{"formula": "freestanding (210) film of orthorhombic TiO2 (brookite, space group Pbca) with a thickness of 4 cation layers", "case": "indexed on a 9.2 × 5.4 × 5.1 Å cell, with 4 H2O taken up on each face per 73 Å² cell", "xc": "PBEsol on r2SCAN+rVV10 geometries", "remark": "not checked against measurements; these methods wrongly put other TiO2 phases below rutile", "energy relative to the bulk rutile (P42/mnm) phase and free H2O at 0 K [meV per cation]": -96.0, "energy of the crystal that it was cut from relative to the bulk rutile (P42/mnm) phase [meV per cation]": -41.9}